Computed values

Within HSE06 on r²SCAN geometries, lithium replacing zinc at the prismatic stacking fault on the (11-20) plane in ZnO (zinc oxide) (P6_3mc, #186) (with a shift of 1/2[1-101], charge -1) (remark: not checked against measurements) is found to have an E_seg at the site nearest the fault plane, negative for binding of -0.039 eV. Within RPBE on r²SCAN geometries, W on Al's site at the antiphase boundary on (112) in NiAl (Pm-3m) (with a shift of 1/2[11-1]) (remark: not checked against measurements) is found to have an E_seg at the site nearest the fault plane, negative for binding of -0.495 eV. one iodine atom incorporated substitutionally on the titanium sublattice 4.2 Å beneath the C49-TiSi2(021) surface terminated by silicon (axes a < c < b) was studied in rev-vdW-DF2 (remark: this method missed its lab check on pure metals; the real surface would probably be partly covered by its own adatoms; reference state: a host atom moved far off its site; reference state: metastable, as a structure with a displaced host atom lies over 1 eV lower), where its E_segr from a like site at 4.5 Å depth to this site (negative if exothermic) equals 0.93 eV. Within HSE06 on r²SCAN geometries (VASP), hydrogen interstitial at an intrinsic-type stacking fault with (111) fault plane in GaP (gallium phosphide) (F-43m, #216) (charge +1) (remark: not checked against measurements; uncertain by about 0.005 eV from the potential step across the fault) is found to have a minimum segregation energy over sites in the planar fault, for the side of the polar fault on which the defect has the lower energy, negative if bound to the fault of -0.059 eV.